Calculations on Ag3ReBr8 (space group C222) with DFT-HSE06 yield a calculated band gap of 0.00 eV.
Calculations on NaLiTlSb (space group No. 216) with DFT-HSE06 yield a calculated band gap of 0.71 eV.
Calculations on YPa2S3 (space group No. 139) with DFT-HSE06 yield a calculated band gap of 0.00 eV.
Calculations on VPd12Zn3 (space group No. 123) with DFT-r2SCAN yield a calculated band gap of 0.00 eV.